When a Re-on-Si substitution (ReSi) (site 1 of 2) in silicon(IV) oxide (Ibam) (1 of 12 replaced) is calculated with HSE (remark: doubtful: two programs disagree under PBEsol), the max. atomic spin moment ms is 0.532 μ_B.